Calculated properties

Task: estimate the HSE06 result for SrAl2TiO6 in R32.
Answer: calculated smallest direct gap 3.169 eV

Task: estimate the PBEsol result for BaSr2Hg4 in Immm.
Answer: electronic density of states near the Fermi level (within about 0.2 eV) 0.759 states/eV per atom

Q: What does PBEsol give for Cs2RuCl5Br in I4mm (-0.75% uniaxial deformation along [100])?
A: The magnetization M is 0.22 Bohr magnetons per atom.

Q: What does r²SCAN give for Cu3Co4Ru in Cm?
A: The mean atomic volume is 11.6 Å3/atom.

Q: What does r²SCAN give for SrZn2F6 in C2/m?
A: The formation enthalpy is -3.12 eV per atom.

Q: What does HSE06+D3(BJ) give for Ge2S2TeSe in Pmc21?
A: The calculated Eg is 0.00 eV.

Task: estimate the HSE06 result for PtAg3 in Pm-3m.
Answer: formation enthalpy -0.02 eV per atom

Task: estimate the HSE06+D3 result for C6Al2Cl10N2S4 in P-1 (external pressure of 4.5 GPa).
Answer: calculated Eg 1.60 eV

Task: estimate the LDA result for Sr4Zn in I4/mmm (+2.4% biaxial strain in the (100) plane).
Answer: electronic density of states near the Fermi level (within about 0.2 eV) 0.776 states/eV per atom, E_strained − E_unstrained 7.543 meV/atom and mean in-plane stress σ∥ (positive = tensile) 1.349 GPa

Task: estimate the PBEsol+DMFT result for Cr2PdTe6 in P-31m (at 2 GPa).
Answer: calculated Eg 0.00 eV

Q: What does r²SCAN give for Sr4ZnCdGe4O2S12 in P-4?
A: The bulk modulus B0 is 47 GPa.

Q: What does HSE06+D3(BJ) give for Hf2TiTe6 in C2/m?
A: The calculated Eg is 0.00 eV.

Task: estimate the PBEsol result for V3GaC in Cmcm.
Answer: electronic density of states near the Fermi level (within about 0.2 eV) 0.617 states/eV per atom

Q: What does PBEsol give for Nb3Fe8Zn in P3m1 (remark: not the ground state)?
A: The magnetization M is 0.52 Bohr magnetons per atom.

Q: What does HSE06 give for Ag2HgSiSe3Te in Cm (+1.5% (010) biaxial strain)?
A: The calculated smallest direct gap is 0.813 eV, the E_strained − E_unstrained is 2.818 meV/atom and the mean in-plane stress σ∥ (positive = tensile) is 1.160 GPa.

Task: estimate the RPA@r²SCAN result for Mg3MoO6 in R3.
Answer: formation enthalpy -2.60 eV per atom

Task: estimate the PET-OMAD-S (machine-learned potential) result for TaGe in Fm-3m.
Answer: G_Hill 49.23 GPa, aggregate Young's modulus Y (VRH) 132.7 GPa, stiffness matrix element C11 336.8 GPa, stiffness matrix element C12 49.77 GPa, stiffness matrix element C44 19.28 GPa and Poisson's ratio from the Hill-averaged bulk and shear moduli 0.348

Task: estimate the LAK result for MoW3Te8 in Imm2 (under biaxial strain of +2% in the (010) plane, other dimensions fixed).
Answer: electron effective mass 0.55 m₀

Task: estimate the r²SCAN+D3(BJ) result for Sn3Se3S2Te in Cm.
Answer: crystal density 5.502 g/cm^3, average nearest-neighbor distance 2.656 angstrom, lattice parameter a 6.617 angstrom, b-axis lattice constant 11.46 angstrom, lattice constant c 6.247 angstrom and conventional-cell β 90.85 degrees

Task: estimate the PBEsol result for TiMo3N4 in P2/m (+3% (001) biaxial strain).
Answer: electronic density of states near the Fermi level (within about 0.2 eV) 0.468 states/eV per atom, E_strained − E_unstrained 35.06 meV/atom and mean in-plane stress σ∥ (positive = tensile) 18.41 GPa

Task: estimate the r²SCAN+D3(BJ) result for MoSSe in Cm.
Answer: formation enthalpy -0.90 eV per atom

Q: What does PBEsol give for BaIn2B2O7 in Cmcm?
A: The electron effective mass is 0.43 m₀.

Q: What does SevenNet-0 (machine-learned potential) give for Sn2CSi5 in Cmm2?
A: The bulk modulus B0 is 79 GPa.

Task: estimate the TM result for NbPt7 in Fm-3m.
Answer: calculated Eg 0.00 eV

Task: estimate the PBEsol result for K3TeO3F3 in R3 (remark: doubtful: two programs disagree under PBEsol).
Answer: mean atomic volume 17.2 Å3/atom

Task: estimate the PBE0 result for Ag2SnSe3 in Cmc21 (-4.5% biaxial strain in the (001) plane).
Answer: calculated smallest direct gap 1.241 eV

Task: estimate the HSE06 result for MgPbP2 in I-42d (+1.6% uniaxial deformation along [001]).
Answer: mean atomic volume 26.3 Å3/atom

Task: estimate the r²SCAN-L result for K4PdP2 in R-3m.
Answer: calculated Eg 0.00 eV

Task: estimate the PBEsol result for YCuC in P42/mmc.
Answer: bulk modulus B0 127 GPa

Task: estimate the PBEsol+DMFT result for rock-salt TiC in Fm-3m (-1% uniaxial deformation along [110]).
Answer: largest long-lived d-shell local moment in the paramagnetic state 0.030 μ_B, instantaneous d-shell moment (maximum over sites) 1.485 μ_B and quasiparticle mass enhancement factor m*/mb 1.037

Task: estimate the optB88-vdW result for SnS2O6 in P-3m1.
Answer: mean atomic volume 15.1 Å3/atom

Q: What does HSE06 give for InGaP2 in P3m1?
A: The mean atomic volume is 22.9 Å3/atom.